First-principles data

[LDA] magnesium aluminum tin oxide MgAl2SnO6 [#146], +1% equibiaxial strain in (0001): theoretical lowest direct bandgap = 3.309 eV
[r²SCAN] magnesium germanium arsenide (MgGeAs2) [#33]: theoretical lowest direct bandgap = 1.298 eV
[HSE06] SnSi6C [#111], -1.2% equibiaxial strain in (001) (remark: doubtful: the gap is so narrow that the bands may be crossed or inverted): theoretical lowest direct bandgap = 0.402 eV
[B1WC] Ga2AlInTeSe3 [#8]: theoretical lowest direct bandgap = 1.444 eV
[mBJ] tetragonal germanium dioxide, -0.75% equibiaxial strain in (110): theoretical lowest direct bandgap = 3.929 eV [observed: unstrained GeO2 (rutile, P42/mnm): band gap 4.68 eV]
[HSE06] SrB2ZrS3O3 [#1]: theoretical lowest direct bandgap = 3.488 eV, Hill-averaged shear modulus GH = 30.07 GPa, VRH Young's modulus = 76.92 GPa, Voigt-Reuss-Hill Poisson ratio ν_VRH = 0.279, polycrystalline longitudinal sound velocity = 5.358 km s⁻¹, shear sound speed (polycrystalline) = 2.966 km s⁻¹
[r2SCAN50] magnesium zinc sulfide MgZn2S3 [#160], using the CdZn2S3 cell parameters: theoretical lowest direct bandgap = 6.223 eV
[HISS] Sr3Bi2Se4Te2 [R-3m]: theoretical lowest direct bandgap = 1.421 eV
[HSE06+D3(BJ)] BiSAt [P21/m], +4.5% uniaxial strain along [100], other dimensions held: theoretical lowest direct bandgap = 2.010 eV
[HISS] Hg2Mg2SSe3 [#156]: theoretical lowest direct bandgap = 1.345 eV
[HSE06] InCdPSe [#160]: theoretical lowest direct bandgap = 1.343 eV
[HSE06] lanthanum lithium fluoride LaLi5F8 [#119]: theoretical lowest direct bandgap = 9.632 eV
[GW (G₀W₀@HSE06)] Sn3SeS5 [P3m1], +1.5% biaxial strain in the (0001) plane, other dimensions held: theoretical lowest direct bandgap = 2.354 eV
[LC-ωPBE] Ba4P2IBr [#10]: theoretical lowest direct bandgap = 6.417 eV
[DD-r2SCANH] B2NP [Pmc21]: theoretical lowest direct bandgap = 1.885 eV
[HSE06] ZrGaInZnN4 [#6]: theoretical lowest direct bandgap = 1.607 eV, Hill-averaged shear modulus GH = 58.76 GPa, VRH Young's modulus = 156.1 GPa, Voigt-Reuss-Hill Poisson ratio ν_VRH = 0.329, polycrystalline longitudinal sound velocity = 6.154 km s⁻¹, shear sound speed (polycrystalline) = 3.110 km s⁻¹
[r²SCAN] rubidium lanthanum indium bromide RbLaIn2Br6 [#146]: theoretical lowest direct bandgap = 3.151 eV
[HSE06@PBE] sodium tantalum nitride NaTaN2 [#166], 2.5 GPa: theoretical lowest direct bandgap = 3.165 eV
[LDA] TaCu3S2Te2 [#35], uniaxial [010] strain of +3%: theoretical lowest direct bandgap = 1.760 eV
[HSE06] sodium ruthenium oxide NaRuO3 [#167] (remark: doubtful): theoretical lowest direct bandgap = 1.780 eV
[DD-RSH-CAM] HgCN2 [P21/c], +2.4% uniaxial strain along [001], other dimensions held: theoretical lowest direct bandgap = 4.333 eV
[HSE06] bismuth oxide (Bi2O3) [#167]: theoretical lowest direct bandgap = 3.869 eV [observed: Bi2O3 (β, tetragonal, P-421c): band gap 2.58 eV]
[HISS+SOC] Na3H2At [#139], -1% equibiaxial strain in (001): theoretical lowest direct bandgap = 4.416 eV
[HSE06] rubidium potassium zinc oxide RbKZnO2 [#107]: theoretical lowest direct bandgap = 3.397 eV
[DD-r2SCANH] wurtzite zinc oxide, -1.5% equibiaxial strain in (10-10): theoretical lowest direct bandgap = 3.364 eV [observed: unstrained ZnO (P63mc): band gap 3.2 eV (300 K)]
[r2SCAN0] 3R-molybdenum diselenide: theoretical lowest direct bandgap = 2.658 eV [observed: MoSe2 (P63/mmc): smallest direct gap 1.55 eV (single crystal, 300 K, A exciton transition energy, exciton binding not added, piezoreflectance)]
[AM05] InZn2PN4 [#82]: theoretical lowest direct bandgap = 2.023 eV
[PBEsol+SOC] radium gold indium oxide Ra2AuInO4 [#123], +1.5% equibiaxial strain in (110): theoretical lowest direct bandgap = 1.053 eV
[evGW0@r2SCAN] rubidium sodium hafnium telluride Rb2Na2HfTe4 [#21], using the Cs2Na2HfTe4 cell parameters: theoretical lowest direct bandgap = 3.920 eV
[HSE06] strontium zirconium titanium oxide Sr2ZrTiO6 [#12]: theoretical lowest direct bandgap = 4.225 eV
[HSEsol] 3C-silicon carbide: theoretical lowest direct bandgap = 5.687 eV [observed: smallest direct gap 6.0 eV (3C, 298 K)]
[HISS] K5H4F [#12]: theoretical lowest direct bandgap = 5.385 eV